r2SCAN predicts that monoclinic AuCu6In2 (No. 12) has a density of 10.43 g/cm³, a mean distance to the nearest neighbour of 2.596 Å, a lattice constant a of 8.579 Å, a lattice constant b of 3.852 Å, a lattice constant c of 8.179 Å and a β of the conventional cell of 107.9 °.
r2SCAN gives monoclinic HgPb2Se2SnTe2 (No. 10) a density of 7.886 g/cm³, a mean distance to the nearest neighbour of 3.014 Å, a lattice constant a of 7.746 Å, a lattice constant b of 4.317 Å, a lattice constant c of 7.793 Å and a β of the conventional cell of 112.1 °.
PBEsol gives cubic Cl6MnTl2 (No. 225) a density of 5.144 g/cm³, a mean distance to the nearest neighbour of 2.503 Å, a lattice constant a of 9.559 Å and a mean distance from Cl to its nearest neighbour of 2.251 Å.
r2SCAN gives Ba2SnBi2 (C2/m) a density of 6.724 g/cm³, a mean distance to the nearest neighbour of 3.191 Å, a lattice constant a of 13.37 Å, a lattice constant b of 4.816 Å, a lattice constant c of 13.52 Å and a β of the conventional cell of 112.9 °.